Q: What does r²SCAN+D3(BJ) give for tetragonal AlNbO4 in I-4m2 (input structure: Imm2)?
A: The E − E(I-4m2) is 0.00 meV per atom.

Task: estimate the rigid-ion Morse (force field) result for orthorhombic TiGeO4 in Cmmm.
Answer: E − E(I-4m2) -36.98 meV per atom

Task: estimate the rigid-ion Morse (force field) result for monoclinic ZrSnO4 in C2/c.
Answer: E − E(I-4m2) 18.81 meV per atom